DFT results

When a 2D sheet of β-magnesium chloride (P-3m1) (4-layer slab) is calculated with PBE+D3, the computed band gap is 5.69 eV. As measured, bulk MgCl2 (R-3m) has a band gap of 9.2 eV.